{"formula": "AlVCr", "sg": "I4mm", "xc": "r²SCAN", "near-Fermi-level density of states (DOS, window half-width ≈ 0.2 eV) [states/eV per atom]": 0.629, "Fermi velocity averaged over the Fermi surface [10⁵ m/s]": 2.752}
{"formula": "MnNaKCl6", "sg": "P312", "xc": "SCAN+rVV10", "magnetization M [μ_B/atom]": 0.33}
{"formula": "H3PO4", "sg": "Cm", "case": "under 1 GPa", "xc": "rev-vdW-DF2", "electron band mass [m₀]": 0.50}
{"formula": "Ga4SbAs3", "sg": "Cm", "case": "-1.5% [001] uniaxial strain", "xc": "r²SCAN", "cell length a [Å]": 15.16, "lattice parameter b [Å]": 4.100, "c [Å]": 6.953, "calculated density [g/cm3]": 5.405, "average distance from each atom to its closest neighbor [Å]": 2.470, "min. Ga–1NN distance [Å]": 2.431}
{"formula": "SrP6", "sg": "Fddd", "xc": "PBEsol+D3(BJ)", "V/N [Å³/atom]": 18.9}
{"formula": "Cu2InSb", "sg": "P21/m", "xc": "LDA", "remark": "doubtful: it includes the strain energy of another functional's geometry", "ΔHf [eV/atom]": 0.10}
{"formula": "In2GaAlO6", "sg": "Cm", "case": "+1% biaxial strain in the (010) plane, other dimensions held", "xc": "mBJ", "remark": "doubtful", "harmonic mean of the directional hole effective masses [m₀]": 3.863}
{"formula": "NbHfPb2O6", "sg": "Fm-3m", "xc": "r²SCAN", "calculated density [g/cm3]": 9.444, "average distance from each atom to its closest neighbor [Å]": 2.199, "cell length a [Å]": 8.193, "minimum Pb–neighbor distance d_min [Å]": 2.897}
{"formula": "SnCdSeTe", "sg": "R3m", "xc": "r2SCAN+rVV10", "V/N [Å³/atom]": 27.0}
{"formula": "Mn4PtNi5", "sg": "C2/m", "xc": "SevenNet-0 (machine-learned potential)", "V/N [Å³/atom]": 12.5}
{"formula": "GaLiK2F6", "sg": "Fm-3m", "case": "under 2.5 GPa", "xc": "revPBE0", "calculated minimum direct energy gap [eV]": 9.979}
{"formula": "RbMgLiTe2", "sg": "I-4m2", "xc": "DD-RSH-CAM", "calculated minimum direct energy gap [eV]": 3.710}
{"formula": "Al2Fe3B2", "sg": "Cmmm", "xc": "MACE-MPA-0 (machine-learned potential)", "ΔHf [eV/atom]": -0.38}
{"formula": "CaMn2As2", "sg": "P4/nmm", "xc": "HSE", "remark": "not the ground state", "magnetization M [μ_B/atom]": 1.75}
{"formula": "AgSr5", "sg": "P4/mmm", "case": "(100) in-plane biaxial strain of +2%", "xc": "HISS", "remark": "doubtful", "strain energy [meV per atom]": 3.872}
{"formula": "MnS2", "sg": "P63mc", "case": "-2.4% biaxial strain in the (0001) plane", "xc": "rev-vdW-DF2", "magnetization M [μ_B/atom]": 0.89}
{"formula": "9R-BaRuO3", "sg": "R-3m", "case": "+2% biaxial strain in the (0001) plane", "xc": "GGA-PBEsol", "calculated electronic band gap [eV]": 0.00}
{"formula": "Sn3InY12", "sg": "P4/mmm", "xc": "optB88-vdW", "near-Fermi-level density of states (DOS, window half-width ≈ 0.4 eV) [states/eV per atom]": 1.278}
{"formula": "CoSr2B2O6", "sg": "C2/m", "xc": "PET-OMat-S (machine-learned potential)", "bulk modulus B [GPa]": 92}
{"formula": "Nb2Li3S11", "sg": "C2/c", "xc": "DSH", "calculated minimum direct energy gap [eV]": 2.436}
{"formula": "VKSe2", "sg": "P63/mmc", "xc": "GW (G₀W₀@PBEsol)", "calculated electronic band gap [eV]": 0.64}
{"formula": "CsVSb", "sg": "P4/nmm", "xc": "LDA", "magnetization M [μ_B/atom]": 0.00}
{"formula": "Zr2WTaS8", "sg": "P3m1", "xc": "rVV10", "remark": "without LO-TO splitting", "top zone-centre optical mode [cm-1]": 390}
{"formula": "Cu4SrBa3O8", "sg": "Cm", "case": "(010) in-plane biaxial strain of +2%", "xc": "r²SCAN", "calculated electronic band gap [eV]": 0.00}